Computed values

With r2SCAN+rVV10, we obtain for H2 adsorbed on amorphous MoO3 with 4.1 OH per nm² (a model of molybdenum's native oxide), carrying the product of O-H* + Ru(acac)3 → O-Ru(acac)2* + Hacac (1.46 nm² cell) (remark: one patch of a glass that a learned potential made; the precursor's own reaction is doubtful) a shortest distance from the molecule's H to the surface's Mo of 3.57 Å and a sum of the Bader net atomic charges over the adsorbed molecule of 0.00 e.
With r2SCAN+rVV10, we obtain for H2 adsorbed on methylated amorphous SiO2 (a model of SiOCH), with 2.8 Si-CH3 and 1.4 OH per nm², carrying the product of O-H* + Mo(MeCp)(CO)2(NO) → O-Mo(CO)2(NO)* + MeCpH (slab cell with a surface area of 1.45 nm²) (remark: one patch of a glass that a learned potential made; the slab may have a lower form) a shortest distance from the molecule's H to the surface's Mo of 2.25 Å and a sum of the Bader net atomic charges over the adsorbed molecule of 0.02 e.